Computed values

## TiFe4CoAl2 [R3m]
r²SCAN results
net spin moment: 1.1 μB/atom

## Ba8Hf3Zr5O24 [Pm-3m]
r²SCAN results
net spin moment: 0.0 μB/atom

## Pt3FeO6 [No. 65]
r2SCAN+U results
net spin moment: 0.0 μB/atom

## MgSi7C7 [No. 156]
HSE06 results
net spin moment: 0.0 μB/atom

## Se4S2O6F2 [No. 2]
HSE06+D3 results
net spin moment: 0.0 μB/atom

## NaN3 [No. 140]
r²SCAN results
net spin moment: 0.0 μB/atom

## TiPt2O6 [No. 60]
r2SCAN+U results
net spin moment: 0.0 μB/atom

## YSiHBrF3 [No. 63]
r²SCAN results
net spin moment: 0.0 μB/atom